Calculated properties

rev-vdW-DF2//r2SCAN+rVV10 run on hydroxylated (101) surface of α-cristobalite SiO2 with 4.9 single silanol groups nm⁻², etch step (*O)3SiF + HF(g) + H2O(g) → (*O)2SiF2 + *OH + H2O(g) (HF breaking the Si-O back bond, with H2O as the proton's relay), in-plane supercell area: 1.63 nm2 (remark: not checked against measurements; a better way to the gas may need less) finished: reaction energy of the product desorption step = 0.47 eV